First-principles data

Calculations on ZnHf2S4 (space group Fd-3m) with r2SCAN meta-GGA yield a contrast of the reflectance between polarisations at 633 nm of 0 points, a mean ε2 of the transitions between bands from 800 to 2500 nm of 10.2, a mean absorption of a small sphere in water from 700 to 1350 nm of 30.0 μm² per μm³ and a mean absorption of a small sphere in water from 400 to 700 nm of 5.3 μm² per μm³.
With r2SCAN meta-GGA, we obtain for RbMoO3 (space group Pm-3m) a contrast of the reflectance between polarisations at 633 nm of 0 points, a mean ε2 of the transitions between bands from 800 to 2500 nm of 0.4, a mean absorption of a small sphere in water from 700 to 1350 nm of 45.2 μm² per μm³ and a mean absorption of a small sphere in water from 400 to 700 nm of 4.7 μm² per μm³.
With r2SCAN meta-GGA, we obtain for LiCu3S8 (space group R-3) a contrast of the reflectance between polarisations at 633 nm of 17 points, a mean ε2 of the transitions between bands from 800 to 2500 nm of 12.0, a mean absorption of a small sphere in water from 700 to 1350 nm of 26.0 μm² per μm³ and a mean absorption of a small sphere in water from 400 to 700 nm of 13.3 μm² per μm³.
Calculations on Sr3NdGe4O12 (space group P4/mmm) with r2SCAN+rVV10 yield a contrast of the reflectance between polarisations at 633 nm of 0 points, a mean ε2 of the transitions between bands from 800 to 2500 nm of 0.1, a mean absorption of a small sphere in water from 700 to 1350 nm of 36.9 μm² per μm³ and a mean absorption of a small sphere in water from 400 to 700 nm of 1.1 μm² per μm³.
With r2SCAN meta-GGA, we obtain for Y4BiO4Te (space group P4/mmm) a contrast of the reflectance between polarisations at 633 nm of 16 points, a mean ε2 of the transitions between bands from 800 to 2500 nm of 0.8, a mean absorption of a small sphere in water from 700 to 1350 nm of 21.0 μm² per μm³ and a mean absorption of a small sphere in water from 400 to 700 nm of 1.7 μm² per μm³.
Calculations on In3SnO6 (space group R-3) with r2SCAN meta-GGA yield a contrast of the reflectance between polarisations at 633 nm of 2 points, a mean ε2 of the transitions between bands from 800 to 2500 nm of 0.1, a mean absorption of a small sphere in water from 700 to 1350 nm of 41.6 μm² per μm³ and a mean absorption of a small sphere in water from 400 to 700 nm of 2.0 μm² per μm³.
With r2SCAN meta-GGA, we obtain for NaCu3S8 (space group R-3) a contrast of the reflectance between polarisations at 633 nm of 28 points, a mean ε2 of the transitions between bands from 800 to 2500 nm of 16.5, a mean absorption of a small sphere in water from 700 to 1350 nm of 24.6 μm² per μm³ and a mean absorption of a small sphere in water from 400 to 700 nm of 14.9 μm² per μm³.
Calculations on Li3MgHf12N16 (space group C2/m) with r2SCAN meta-GGA yield a contrast of the reflectance between polarisations at 633 nm of 11 points, a mean ε2 of the transitions between bands from 800 to 2500 nm of 10.8, a mean absorption of a small sphere in water from 700 to 1350 nm of 12.8 μm² per μm³ and a mean absorption of a small sphere in water from 400 to 700 nm of 26.5 μm² per μm³.